First-principles data

Ta5As2P3 in P-6m2 was studied in r2SCAN, where its a equals 3.351 Å and its unit cell dimension c equals 16.86 Å.
BaBiSe$_3$ in P-1, no. 2 was studied in r2SCAN, where its a equals 5.846 Å, its lattice constant b equals 8.150 Å and its unit cell dimension c equals 8.352 Å.
A Mo-on-Ti substitution (Mo$_{Ti}$) (site 3 of 3) in Ti$_3$PtSi$_4$ in Pm, no. 6 (1-in-12 replacement) was studied in r2SCAN, where its a equals 4.899 Å, its lattice constant b equals 3.727 Å, its unit cell dimension c equals 6.429 Å, its mean dopant-site bond length (CN = 7) equals 2.598 Å and its relative change in mean atomic volume equals -0.411 %.
Within r2SCAN, a Se-on-Br substitution (Se$_{Br}$) in RbZn$_2$BO$_3$Br$_2$ in R32, no. 155 (1-in-8 replacement) is found to have an a of 4.980 Å, a unit cell dimension c of 29.64 Å, a mean dopant–nearest-neighbour distance of 2.360 Å and a relative change in mean atomic volume of 0.372 %.